Computed values

With r2SCAN, we obtain for an O atom (neighbours Ga at 1.82 Å (which has 3 O), In at 2.12 Å (5 O), In at 2.24 Å (6 O); 2.9 Å from the defect) at an O vacancy (charge +1; the missing O was bonded to 1 In and 2 Ga; nearest metals Ga at 1.8 Å, Ga at 2.1 Å, In at 2.6 Å, Ga at 3.3 Å and Zn at 3.6 Å) in amorphous 3:2:1 indium-gallium-zinc oxide (remark: a learned potential made the glass; it may ionize in a larger cell; this form is never the stable one in HSE06) a net s spin on the atom (in its PAW sphere) of 0.006 electrons and a net p spin on the atom (in its PAW sphere) of 0.056 electrons.